## ZnBi2PbO6 [R3]
MACE-MPA-0 (machine-learned potential) results
average volume per atom: 15 Å3/atom

## LiNO3 [R-3c]
mBJ results
calculated E_g^dir: 5.256 eV